DFT results

With DD-r2SCAN, we obtain for Ta_{i} in beta-Si3N4 (lowest-energy configuration for each charge state) (remark: not checked against measurements) a transition level above valence band (+2/+1) of 3.80 eV, a pressure coefficient of the transition level's height above the valence band (+2/+1) of -1 meV/GPa and a pressure coefficient of the transition level's depth below the conduction band (+2/+1) of 15 meV/GPa.

With G0W0 from r2SCAN + r2SCAN relaxation energies, we obtain for Hf on Mg's site in MgO [Fm-3m] (remark: spin-orbit coupling matters here, and is left out; less sure for a partly filled d or f shell; the host's gap may be too narrow; not converged with the cell's size; not checked against measurements) a transition level above valence band (+2/+1) of 6.49 eV.